Calculated properties

monoclinic Ga₂O₃, Cd atom occupying a Ga lattice site (Cd_{Ga}), charge +1, spin 1, on the Ga site with 6 O at a mean 2.00 Å, about Cs symmetry by HSE06 => summed spin population Σρ(Cd) 0.19 electrons, summed spin population Σρ(Ga) -0.03 electrons, summed spin population Σρ(O) 1.84 electrons
hexagonal GaN, Cd-In pair (Cd_{Ga}–In_{Ga}), q = +1, S = 1, approximate C1 symmetry by DD-PBE0 on HSE06 geometries => summed spin population Σρ(Cd) 0.07 electrons, summed spin population Σρ(Ga) -0.06 electrons, summed spin population Σρ(In) 0.00 electrons, summed spin population Σρ(N) 1.99 electrons